Task: estimate the ωB97M-V//ωB97X-D3(BJ) result for gaseous YCl3(py) (name: trichloro(pyridine)yttrium).
Answer: Cl 3p character of the vertically ionized orbital 100 % and r.m.s. radius of the orbital that loses an electron on vertical ionisation 2.6 Å